DFT results

| compound | space group | system | method | remark | result |
|---|---|---|---|---|---|
| amorphous Ga-Zn oxide (Ga:Zn = 2:1) | - | O atom (bonded to 2 Ga and 1 Zn; 3.36 Å from the defect) at an O vacancy (charge 0; the missing O was bonded to 2 Ga and 1 Zn; nearest metals Zn at 1.3 Å, Ga at 1.6 Å, Ga at 2.8 Å, Ga at 3.2 Å and Ga at 3.5 Å) | r2SCAN | such values missed their lab check; a learned potential made the glass; includes a lasting rearrangement of the glass | oxygen-17 quadrupolar coupling C_Q -5.34 MHz; EFG asymmetry parameter η 0.87 |
| interstitial hydrogen in amorphous indium hafnium zinc oxide (In:Hf:Zn = 3:1:2) | - | charge -1, H coordinated by 2 In (1.86 Å, 1.96 Å), nearest-neighbour O of H at 2.63 Å | r2SCAN | a learned potential made the glass; this method's wavenumbers just missed their lab check | wavenumber of the stiffest harmonic H mode 1536 1/cm; net Bader charge of H -0.47 e |
| Te-substituted InGaZnO4 (R3m, 11.1% of the Ga sublattice, 1.4×10²¹ cm⁻³) | - | layered Ga/Zn ordering, periodically repeated neutral impurities of Cs symmetry, r2SCAN lattice of the pure host crystal, spin-orbit coupling not included | r2SCAN | not checked against measurements; another form is close in energy, and other methods may prefer it | theoretical Te p in-gap level position (majority spin, mean) relative to the valence band maximum 1.60 eV; theoretical lower band edge of the majority-spin Te p defect band within the gap, above EV 1.54 eV; theoretical top of the spin-majority Te p states within the gap relative to the valence band maximum 1.63 eV; occupancy of the majority-spin Te p level in the band gap 100 %; fraction on the tellurium atom of the majority-spin Te p level in the gap 50 % |
| Co2Si | Pnma | random distribution of cobalt vacancies, defect concentration 3.1 per 100 sites overall, 5% on the Co sublattice, FM starting configuration, frozen lattice, orientationally averaged, 1/ρ = 1/ρ_↑ + 1/ρ_↓ | LDA + Kubo-Greenwood on PBEsol geometries | may be somewhat high, as the method gives the perfect crystal a resistivity too; spin mixing could raise it; unreliable and perhaps mostly an artifact, as the method gives even the perfect crystal a sizable resistivity; the host has few or slow carriers, so it may be off severalfold; functionals differ widely on it; any ferromagnetism of this host is weak, and may not be real | electrical resistivity in the T → 0 limit 111 μΩ-cm; residual resistivity per unit defect concentration 36 μΩ cm per % of sites |